Computed values

Task: estimate the r2SCAN result for cubic BN (F-43m) doped with C on 3.12% of the B sites (2.7×10²¹ cm⁻³) (regular array of uncharged dopant atoms, r2SCAN-optimized cell of the undoped host, site point group 3m, spin-orbit effects omitted) (remark: not checked against measurements).
Answer: C character of the CBM 6.2 % and CBM spin splitting (minority − majority) -0.234 eV

Task: estimate the TASK on r2SCAN geometries result for C-doped AlSb (F-43m, 2.7×10²⁰ cm⁻³, 1.56% of Al sites substituted) (regular array of uncharged dopant atoms, r2SCAN+rVV10-optimized cell of the undoped host, spin-orbit effects omitted) (remark: not checked against measurements).
Answer: C character of the CBM 6.4 % and CBM spin splitting (minority − majority) 0.054 eV